Computed values

r2SCAN+rVV10 run on Ag₂Ga₂TeSe₃ (C2) finished: ionisation energy of a hydrogen-like donor = 11.0 meV, donor Bohr radius = 59.9 Å, total (electronic + ionic) dielectric constant ε0 for screening of a point charge = 11.0
r2SCAN+U run on silver ditungstate (Ag₂W₂O₇) (Fd-3m) finished: formation enthalpy = -1.52 eV per atom
HSE06 run on ErCl2 (P63/mmc) (remark: 4f levels left out) finished: calculated bandgap energy = 1.35 eV
r²SCAN run on CrFe₃As₄ (P-42m) finished: V/N = 21.3 A^3/atom
r²SCAN run on PbSc₂S₄ (Cmcm) finished: Wulff-averaged surface energy = 0.51 J/m^2, Wulff area fraction of the main facet family = 32 %, particle flatness (Wulff model) = 1.22, elongation ratio of the Wulff shape = 1.08, degree of sphericity of the equilibrium crystal habit = 0.90, 5 nm particle formation energy = -1.659 eV per atom
HSE06 run on AgCd₂GaSe₂S₂ (Cm) finished: calculated smallest valence-to-conduction band separation at the same k-point = 0.98 eV
r2SCAN+rVV10 run on AgPS₃ (P4₂/mnm) finished: calculated bandgap energy = 1.70 eV
r2SCAN+rVV10 run on CdAl2SiSb4 (I-42m) finished: V/N = 29.5 A^3/atom
r²SCAN run on (431)-oriented TlCuZn₁₂S₁₄ surface (P1) finished: surface energy σ = 0.53 J/m^2
r2SCAN+rVV10 run on LiVO₃·H₂O (P1) finished: bulk elastic modulus = 65 GPa
G0W0 with spin-orbit coupling run on alpha-gallium oxide finished: calculated bandgap energy = 5.22 eV; vs measured: band gap = 5.1 eV (α, corundum)
r²SCAN run on Ni5Ir2Al5Si3 (R3m), no spin finished: formation enthalpy = -0.64 eV per atom
HSE06 run on Sn3Nb4O16 (C2) finished: total magnetic moment per atom = 0.00 μB per atom
r²SCAN run on (001)-oriented NdBi₁₅SbOSe₁₀ surface (Pm) finished: non-dissociative H₂O adsorption energy with the r2SCAN functional = -0.11 eV
the study of adsorption in HSE06+D4 (starting from r2SCAN's structures) run on (10-1)-oriented AgVMoTeO₈ surface (P-1) finished: H₂O adsorption energy (HSE06+D4) = -0.71 eV, NH₃ adsorption energy (HSE06+D4) = -1.08 eV, adsorption energy of H₂O relative to that of NH₃ at the HSE06-D4 level = 0.37 eV
r²SCAN run on NaSr₇Ge₈O₂₄ (Pm-3m) finished: bulk elastic modulus = 191 GPa